We ran B3LYP-D4/C-PCM with no outer waters on the aqueous [Sc(C₆H₅O₇)(H₂O)₄] complex (distorted pentagonal bipyramidal, singlet, ligand bound by 1 alcohol O and 2 carboxyl O, protonated at carboxyl O; ligand, in any protonation state: citrate) and found that its Sc–O bond length to the ligand's alcohol group is 2.039 Å, its shortest distance from Sc to a coordinated carboxyl O atom is 2.082 Å, its longest Sc–O coordination bond length to a carboxyl donor atom is 2.153 Å, its length of the shortest Sc–OH₂ bond is 2.235 Å and its d_max(Sc–OH2) is 2.266 Å.